r2SCAN with half a core hole gives an O atom (of a hydroxyl; neighbours Zn at 1.95 Å (which has 4 O), Zn at 1.99 Å (4 O), Zn at 2.04 Å (4 O); H at 1.030 Å; 1.03 Å from the defect) at interstitial H (charge +1; as a hydroxyl; nearest metals Zn at 2.4 Å, Zn at 2.6 Å, Zn at 2.6 Å, Zn at 2.6 Å and Zn at 2.7 Å) in indium zinc oxide (amorphous, 1 In per 2 Zn) (smeared by 1 eV, energy axis anchored to the peak position measured for ZnO) (remark: such values missed their lab check; a learned potential made the glass; the structure isn't a minimum in HSE06) an onset of the O K-edge absorption (where the cross-section reaches 0.25 Mb) of 533.58 eV, a centroid of the O K-edge absorption (over 528 to 548 eV) of 540.50 eV, a peak energy of the O K-edge absorption (1st of 2 peaks) of 535.8 eV and a peak energy of the O K-edge absorption (2nd of 2 peaks) of 541.5 eV. r2SCAN with half a core hole predicts that an O atom (neighbours Ga at 1.84 Å (which has 5 O), In at 2.16 Å (6 O), In at 2.30 Å (6 O)) in indium gallium oxide (amorphous, 1 In per 2 Ga) (undefected host, quenched structure no. 4, broadening width 1 eV, energies corrected to reproduce the experimental peak in ZnO) (remark: such values missed their lab check; a learned potential made the glass) has an onset of the O K-edge absorption (where the cross-section reaches 0.25 Mb) of 531.62 eV, a centroid of the O K-edge absorption (over 528 to 548 eV) of 538.43 eV, a peak energy of the O K-edge absorption (1st of 4 peaks) of 533.3 eV, a peak energy of the O K-edge absorption (2nd of 4 peaks) of 534.8 eV, a peak energy of the O K-edge absorption (3rd of 4 peaks) of 537.2 eV and a peak energy of the O K-edge absorption (4th of 4 peaks) of 539.7 eV. r2SCAN with half a core hole predicts that an O atom (neighbours Ga at 1.85 Å (which has 4 O), Zn at 1.95 Å (4 O), In at 2.01 Å (5 O)) in InGaZnO4 in a low-density amorphous state at 5.24 g/cm³ (undefected host, quenched structure no. 6, broadening width 1 eV, energies corrected to reproduce the experimental peak in ZnO) (remark: such values missed their lab check; a learned potential made the glass) has an onset of the O K-edge absorption (where the cross-section reaches 0.25 Mb) of 531.77 eV, a centroid of the O K-edge absorption (over 528 to 548 eV) of 538.94 eV, a peak energy of the O K-edge absorption (1st of 3 peaks) of 534.9 eV, a peak energy of the O K-edge absorption (2nd of 3 peaks) of 537.2 eV and a peak energy of the O K-edge absorption (3rd of 3 peaks) of 542.9 eV. r2SCAN with half a core hole gives an O atom (neighbours Ga at 1.87 Å (which has 4 O), Zn at 1.94 Å (4 O), Zn at 2.02 Å (4 O), Zn at 2.06 Å (4 O)) in gallium zinc oxide (amorphous, 1 Ga per 2 Zn) (undefected host, quenched structure no. 6, broadening width 1 eV, energies corrected to reproduce the experimental peak in ZnO) (remark: such values missed their lab check; a learned potential made the glass) an onset of the O K-edge absorption (where the cross-section reaches 0.25 Mb) of 532.87 eV, a centroid of the O K-edge absorption (over 528 to 548 eV) of 538.96 eV, a peak energy of the O K-edge absorption (1st of 3 peaks) of 535.7 eV, a peak energy of the O K-edge absorption (2nd of 3 peaks) of 538.1 eV and a peak energy of the O K-edge absorption (3rd of 3 peaks) of 546.9 eV. r2SCAN with half a core hole predicts that an O atom (neighbours Ga at 1.83 Å (which has 4 O), Ga at 1.89 Å (4 O), Ga at 1.94 Å (5 O)) in amorphous Ga2O3 (undefected host, quenched structure no. 6, broadening width 1 eV, energies corrected to reproduce the experimental peak in ZnO) (remark: such values missed their lab check; a learned potential made the glass) has an onset of the O K-edge absorption (where the cross-section reaches 0.25 Mb) of 533.19 eV, a centroid of the O K-edge absorption (over 528 to 548 eV) of 539.35 eV, a peak energy of the O K-edge absorption (1st of 2 peaks) of 535.7 eV and a peak energy of the O K-edge absorption (2nd of 2 peaks) of 539.5 eV. r2SCAN with half a core hole predicts that an O atom (neighbours Zn at 1.89 Å (which has 4 O), In at 2.12 Å (5 O), Zn at 2.13 Å (5 O), In at 2.32 Å (6 O)) in indium zinc oxide (amorphous, 2 In per 1 Zn) (undefected host, quenched structure no. 7, broadening width 1 eV, energies corrected to reproduce the experimental peak in ZnO) (remark: such values missed their lab check; a learned potential made the glass) has an onset of the O K-edge absorption (where the cross-section reaches 0.25 Mb) of 531.50 eV, a centroid of the O K-edge absorption (over 528 to 548 eV) of 538.30 eV, a peak energy of the O K-edge absorption (1st of 3 peaks) of 533.8 eV, a peak energy of the O K-edge absorption (2nd of 3 peaks) of 536.6 eV and a peak energy of the O K-edge absorption (3rd of 3 peaks) of 545.8 eV. r2SCAN with half a core hole gives an O atom (neighbours Ga at 1.85 Å (which has 4 O), Ga at 1.86 Å (4 O), In at 2.16 Å (5 O)) in indium gallium oxide (amorphous, 1 In per 5 Ga) (undefected host, quenched structure no. 2, broadening width 1 eV, energies corrected to reproduce the experimental peak in ZnO) (remark: such values missed their lab check; a learned potential made the glass) an onset of the O K-edge absorption (where the cross-section reaches 0.25 Mb) of 532.60 eV, a centroid of the O K-edge absorption (over 528 to 548 eV) of 539.09 eV, a peak energy of the O K-edge absorption (1st of 4 peaks) of 534.8 eV, a peak energy of the O K-edge absorption (2nd of 4 peaks) of 538.1 eV, a peak energy of the O K-edge absorption (3rd of 4 peaks) of 541.2 eV and a peak energy of the O K-edge absorption (4th of 4 peaks) of 546.2 eV. r2SCAN with a full core hole predicts that an O atom (neighbours Zn at 1.88 Å (which has 4 O), Zn at 2.04 Å (4 O), In at 2.12 Å (6 O), Zn at 2.14 Å (5 O)) in non-crystalline In–Ga–Zn oxide with [In]:[Ga]:[Zn] = 1:1:2 (undefected host, quenched structure no. 6, broadening width 1 eV, energies corrected to reproduce the experimental peak in ZnO) (remark: such values missed their lab check; a learned potential made the glass) has an onset of the O K-edge absorption (where the cross-section reaches 0.25 Mb) of 531.95 eV, a centroid of the O K-edge absorption (over 528 to 548 eV) of 538.39 eV, a peak energy of the O K-edge absorption (1st of 3 peaks) of 534.2 eV, a peak energy of the O K-edge absorption (2nd of 3 peaks) of 538.0 eV and a peak energy of the O K-edge absorption (3rd of 3 peaks) of 545.0 eV. LAK with a full core hole on r2SCAN geometries predicts that the mean spectrum of 8 random O atoms in indium zinc oxide (amorphous, 5 In per 1 Zn) (undefected host, quenched structure no. 2, broadening width 1 eV, energies corrected to reproduce the experimental peak in ZnO) (remark: such values missed their lab check; a learned potential made the glass) has an onset of the O K-edge absorption (where the cross-section reaches 0.25 Mb) of 531.28 eV, a centroid of the O K-edge absorption (over 528 to 548 eV) of 538.36 eV, a peak energy of the O K-edge absorption (1st of 3 peaks) of 533.4 eV, a peak energy of the O K-edge absorption (2nd of 3 peaks) of 535.9 eV and a peak energy of the O K-edge absorption (3rd of 3 peaks) of 537.8 eV. LAK with a full core hole on r2SCAN geometries predicts that an O atom (neighbours Ga at 1.87 Å (which has 4 O), Zn at 1.99 Å (4 O), Zn at 2.04 Å (4 O), Zn at 2.08 Å (4 O)) in gallium zinc oxide (amorphous, 1 Ga per 1 Zn) (undefected host, quenched structure no. 8, broadening width 1 eV, energies corrected to reproduce the experimental peak in ZnO) (remark: such values missed their lab check; a learned potential made the glass) has an onset of the O K-edge absorption (where the cross-section reaches 0.25 Mb) of 532.53 eV, a centroid of the O K-edge absorption (over 528 to 548 eV) of 538.53 eV, a peak energy of the O K-edge absorption (1st of 2 peaks) of 534.4 eV and a peak energy of the O K-edge absorption (2nd of 2 peaks) of 539.1 eV. LAK with a full core hole on r2SCAN geometries gives an O atom (neighbours Ga at 1.90 Å (which has 4 O), Zn at 2.02 Å (4 O), In at 2.13 Å (5 O), In at 2.32 Å (5 O); 1.67 Å from the defect) at an O vacancy (charge +2; the missing O was bonded to 2 In, 1 Ga and 1 Zn; nearest metals Ga at 1.6 Å, Zn at 2.1 Å, In at 2.6 Å, In at 2.8 Å and Zn at 3.4 Å) in non-crystalline In–Ga–Zn oxide with [In]:[Ga]:[Zn] = 2:1:2 (smeared by 1 eV, energy axis anchored to the peak position measured for ZnO) (remark: such values missed their lab check; a learned potential made the glass) an onset of the O K-edge absorption (where the cross-section reaches 0.25 Mb) of 531.97 eV, a centroid of the O K-edge absorption (over 528 to 548 eV) of 538.71 eV, a peak energy of the O K-edge absorption (1st of 4 peaks) of 534.1 eV, a peak energy of the O K-edge absorption (2nd of 4 peaks) of 538.9 eV, a peak energy of the O K-edge absorption (3rd of 4 peaks) of 544.1 eV and a peak energy of the O K-edge absorption (4th of 4 peaks) of 546.6 eV. r2SCAN with half a core hole gives an O atom (neighbours Ga at 1.80 Å (which has 4 O), In at 2.07 Å (6 O), In at 2.10 Å (6 O)) in non-crystalline In–Ga–Zn oxide with [In]:[Ga]:[Zn] = 10:1:1 (undefected host, quenched structure no. 6, broadening width 1 eV, energies corrected to reproduce the experimental peak in ZnO) (remark: such values missed their lab check; a learned potential made the glass) an onset of the O K-edge absorption (where the cross-section reaches 0.25 Mb) of 532.60 eV, a centroid of the O K-edge absorption (over 528 to 548 eV) of 538.79 eV, a peak energy of the O K-edge absorption (1st of 5 peaks) of 534.4 eV, a peak energy of the O K-edge absorption (2nd of 5 peaks) of 536.2 eV, a peak energy of the O K-edge absorption (3rd of 5 peaks) of 538.4 eV and a peak energy of the O K-edge absorption (4th of 5 peaks) of 540.1 eV. r2SCAN with a full core hole gives an O atom (neighbours In at 2.07 Å (which has 5 O), In at 2.12 Å (6 O), In at 2.15 Å (6 O); 2.21 Å from the defect) at an O vacancy (charge +2; the missing O was bonded to 3 In; nearest metals In at 2.0 Å, In at 2.1 Å, In at 2.2 Å, In at 3.4 Å and In at 3.6 Å) in amorphous In2O3 (1 eV broadening, energy scale calibrated to ZnO's measured peak) (remark: such values missed their lab check; a learned potential made the glass) an onset of the O K-edge absorption (where the cross-section reaches 0.25 Mb) of 531.42 eV, a centroid of the O K-edge absorption (over 528 to 548 eV) of 537.86 eV, a peak energy of the O K-edge absorption (1st of 2 peaks) of 533.2 eV and a peak energy of the O K-edge absorption (2nd of 2 peaks) of 536.5 eV. r2SCAN with a full core hole predicts that an O atom (neighbours Ga at 1.79 Å (which has 4 O), Zn at 1.90 Å (4 O), Ga at 1.96 Å (5 O)) in gallium zinc oxide (amorphous, 2 Ga per 1 Zn) (undefected host, quenched structure no. 1, broadening width 1 eV, energies corrected to reproduce the experimental peak in ZnO) (remark: such values missed their lab check; a learned potential made the glass) has an onset of the O K-edge absorption (where the cross-section reaches 0.25 Mb) of 532.35 eV, a centroid of the O K-edge absorption (over 528 to 548 eV) of 539.21 eV, a peak energy of the O K-edge absorption (1st of 4 peaks) of 534.0 eV, a peak energy of the O K-edge absorption (2nd of 4 peaks) of 537.5 eV, a peak energy of the O K-edge absorption (3rd of 4 peaks) of 539.2 eV and a peak energy of the O K-edge absorption (4th of 4 peaks) of 543.9 eV. r2SCAN with half a core hole gives the O atom (of those within 4 Å) whose 1s level changes most at an O vacancy (charge +2) in non-crystalline In–Ga–Zn oxide with [In]:[Ga]:[Zn] = 1:3:6 (remark: such values missed their lab check; a learned potential made the glass; some sites aren't minima in HSE06; most sites include a lasting rearrangement of the glass) an onset of the O K-edge absorption (where the cross-section reaches 0.25 Mb, with 1 eV broadening, calibrated to ZnO's measured peak, mean over the 3 sites where it's bonded to 1 Ga and 2 Zn) of 531.89 eV, an onset of the O K-edge absorption (where the cross-section reaches 0.25 Mb, with 1 eV broadening, calibrated to ZnO's measured peak, mean over the 6 sites where it's bonded to 1 Ga and 3 Zn) of 532.25 eV, an onset of the O K-edge absorption (where the cross-section reaches 0.25 Mb, with 1 eV broadening, calibrated to ZnO's measured peak, mean over the 4 sites where it's bonded to 1 In, 1 Ga and 1 Zn) of 531.58 eV, an onset of the O K-edge absorption (where the cross-section reaches 0.25 Mb, with 1 eV broadening, calibrated to ZnO's measured peak, mean over the 7 sites where it's bonded to 1 In, 1 Ga and 2 Zn) of 532.19 eV, an onset of the O K-edge absorption (where the cross-section reaches 0.25 Mb, with 1 eV broadening, calibrated to ZnO's measured peak, mean over the 3 sites where it's bonded to 1 In and 3 Zn) of 531.55 eV and an onset of the O K-edge absorption (where the cross-section reaches 0.25 Mb, with 1 eV broadening, calibrated to ZnO's measured peak, mean over the 3 sites where it's bonded to 4 Zn) of 531.95 eV. r2SCAN with a full core hole gives an O atom (neighbours Ga at 1.89 Å (which has 5 O), Ga at 2.01 Å (6 O), In at 2.22 Å (5 O)) in amorphous In-Ga-Zn oxide (In:Ga:Zn = 1:4:1) (defect-free, quenched sample 2, 1 eV broadening, energy scale calibrated to ZnO's measured peak) (remark: such values missed their lab check; a learned potential made the glass) an onset of the O K-edge absorption (where the cross-section reaches 0.25 Mb) of 531.92 eV, a centroid of the O K-edge absorption (over 528 to 548 eV) of 538.60 eV, a peak energy of the O K-edge absorption (1st of 3 peaks) of 534.7 eV, a peak energy of the O K-edge absorption (2nd of 3 peaks) of 539.4 eV and a peak energy of the O K-edge absorption (3rd of 3 peaks) of 541.1 eV. r2SCAN with half a core hole predicts that an O atom (neighbours Ga at 2.01 Å (which has 5 O), In at 2.12 Å (5 O), In at 2.12 Å (5 O), Zn at 2.15 Å (5 O)) in non-crystalline In–Ga–Zn oxide with [In]:[Ga]:[Zn] = 3:2:1 (undefected host, quenched structure no. 1, broadening width 1 eV, energies corrected to reproduce the experimental peak in ZnO) (remark: such values missed their lab check; a learned potential made the glass) has an onset of the O K-edge absorption (where the cross-section reaches 0.25 Mb) of 531.79 eV, a centroid of the O K-edge absorption (over 528 to 548 eV) of 538.77 eV, a peak energy of the O K-edge absorption (1st of 3 peaks) of 533.6 eV, a peak energy of the O K-edge absorption (2nd of 3 peaks) of 537.5 eV and a peak energy of the O K-edge absorption (3rd of 3 peaks) of 540.2 eV. r2SCAN with a full core hole predicts that an O atom (neighbours Ga at 1.81 Å (which has 4 O), Ga at 1.89 Å (5 O), Ga at 2.02 Å (5 O)) in gallium zinc oxide (amorphous, 5 Ga per 1 Zn) (undefected host, quenched structure no. 1, broadening width 1 eV, energies corrected to reproduce the experimental peak in ZnO) (remark: such values missed their lab check; a learned potential made the glass) has an onset of the O K-edge absorption (where the cross-section reaches 0.25 Mb) of 532.80 eV, a centroid of the O K-edge absorption (over 528 to 548 eV) of 539.00 eV, a peak energy of the O K-edge absorption (1st of 2 peaks) of 534.5 eV and a peak energy of the O K-edge absorption (2nd of 2 peaks) of 547.4 eV. r2SCAN with a full core hole predicts that an O atom (neighbours Ga at 1.82 Å (which has 4 O), Ga at 2.06 Å (5 O), Zn at 2.06 Å (4 O), In at 2.25 Å (6 O)) in amorphous In-Ga-Zn oxide (In:Ga:Zn = 2:2:1) (defect-free, quenched sample 7, 1 eV broadening, energy scale calibrated to ZnO's measured peak) (remark: such values missed their lab check; a learned potential made the glass) has an onset of the O K-edge absorption (where the cross-section reaches 0.25 Mb) of 532.23 eV, a centroid of the O K-edge absorption (over 528 to 548 eV) of 538.95 eV, a peak energy of the O K-edge absorption (1st of 4 peaks) of 534.7 eV, a peak energy of the O K-edge absorption (2nd of 4 peaks) of 538.8 eV, a peak energy of the O K-edge absorption (3rd of 4 peaks) of 541.6 eV and a peak energy of the O K-edge absorption (4th of 4 peaks) of 545.7 eV. r2SCAN with a full core hole gives an O atom (of a hydroxyl; neighbours Zn at 1.97 Å (which has 4 O), In at 2.14 Å (5 O), In at 2.55 Å (6 O); H at 0.974 Å; 0.97 Å from the defect) at interstitial H (charge +1; as a hydroxyl; nearest metals Zn at 2.3 Å, Ga at 2.6 Å, In at 2.6 Å, In at 2.7 Å and Ga at 2.9 Å) in non-crystalline In–Ga–Zn oxide with [In]:[Ga]:[Zn] = 2:3:1 (smeared by 1 eV, energy axis anchored to the peak position measured for ZnO) (remark: such values missed their lab check; a learned potential made the glass) an onset of the O K-edge absorption (where the cross-section reaches 0.25 Mb) of 533.01 eV, a centroid of the O K-edge absorption (over 528 to 548 eV) of 539.59 eV, a peak energy of the O K-edge absorption (1st of 4 peaks) of 537.0 eV, a peak energy of the O K-edge absorption (2nd of 4 peaks) of 538.7 eV, a peak energy of the O K-edge absorption (3rd of 4 peaks) of 543.5 eV and a peak energy of the O K-edge absorption (4th of 4 peaks) of 546.9 eV. r2SCAN with half a core hole predicts that an O atom (neighbours Zn at 2.07 Å (which has 4 O), In at 2.10 Å (5 O), In at 2.27 Å (4 O), In at 2.29 Å (6 O); 1.7 Å from the defect) at an O vacancy (charge +2; the missing O was bonded to 2 In and 2 Zn; nearest metals In at 2.0 Å, In at 2.2 Å, Zn at 2.6 Å, Zn at 2.9 Å and Zn at 3.1 Å) in amorphous In-Ga-Zn oxide (In:Ga:Zn = 3:1:1) (1 eV broadening, energy scale calibrated to ZnO's measured peak) (remark: such values missed their lab check; a learned potential made the glass; includes a lasting rearrangement of the glass) has an onset of the O K-edge absorption (where the cross-section reaches 0.25 Mb) of 530.84 eV, a centroid of the O K-edge absorption (over 528 to 548 eV) of 538.25 eV, a peak energy of the O K-edge absorption (1st of 3 peaks) of 532.9 eV, a peak energy of the O K-edge absorption (2nd of 3 peaks) of 535.6 eV and a peak energy of the O K-edge absorption (3rd of 3 peaks) of 544.4 eV. r2SCAN with a full core hole gives an O atom (neighbours Ga at 1.93 Å (which has 4 O), Zn at 1.98 Å (4 O), In at 2.27 Å (5 O), In at 2.31 Å (6 O); 2.77 Å from the defect) at an O vacancy (charge +2; the missing O was bonded to 2 In, 1 Ga and 1 Zn; nearest metals In at 1.9 Å, Ga at 2.0 Å, In at 2.6 Å, In at 2.9 Å and Zn at 3.2 Å) in non-crystalline In–Ga–Zn oxide with [In]:[Ga]:[Zn] = 3:1:2 (smeared by 1 eV, energy axis anchored to the peak position measured for ZnO) (remark: such values missed their lab check; a learned potential made the glass; includes a lasting rearrangement of the glass) an onset of the O K-edge absorption (where the cross-section reaches 0.25 Mb) of 532.12 eV, a centroid of the O K-edge absorption (over 528 to 548 eV) of 538.21 eV and a peak energy of the O K-edge absorption (the only peak) of 533.5 eV. r2SCAN with half a core hole gives an O atom (neighbours Zn at 1.93 Å (which has 4 O), Zn at 1.96 Å (4 O), Zn at 2.00 Å (4 O), In at 2.15 Å (5 O)) in indium zinc oxide (amorphous, 1 In per 5 Zn) (undefected host, quenched structure no. 3, broadening width 1 eV, energies corrected to reproduce the experimental peak in ZnO) (remark: such values missed their lab check; a learned potential made the glass) an onset of the O K-edge absorption (where the cross-section reaches 0.25 Mb) of 531.83 eV, a centroid of the O K-edge absorption (over 528 to 548 eV) of 538.91 eV, a peak energy of the O K-edge absorption (1st of 5 peaks) of 533.9 eV, a peak energy of the O K-edge absorption (2nd of 5 peaks) of 535.5 eV, a peak energy of the O K-edge absorption (3rd of 5 peaks) of 537.5 eV and a peak energy of the O K-edge absorption (4th of 5 peaks) of 541.4 eV. r2SCAN with half a core hole gives an O atom (neighbours In at 2.05 Å (which has 5 O), Zn at 2.05 Å (4 O), Zn at 2.06 Å (4 O), In at 2.16 Å (5 O); 2.5 Å from the defect) at an O vacancy (charge +2; the missing O was bonded to 2 In and 2 Zn; nearest metals In at 2.3 Å, In at 2.5 Å, Zn at 2.5 Å, Zn at 2.7 Å and Zn at 2.8 Å) in amorphous In-Ga-Zn oxide (In:Ga:Zn = 5:1:3) (1 eV broadening, energy scale calibrated to ZnO's measured peak) (remark: such values missed their lab check; a learned potential made the glass; includes a lasting rearrangement of the glass) an onset of the O K-edge absorption (where the cross-section reaches 0.25 Mb) of 531.65 eV, a centroid of the O K-edge absorption (over 528 to 548 eV) of 538.53 eV, a peak energy of the O K-edge absorption (1st of 3 peaks) of 534.3 eV, a peak energy of the O K-edge absorption (2nd of 3 peaks) of 536.3 eV and a peak energy of the O K-edge absorption (3rd of 3 peaks) of 539.7 eV.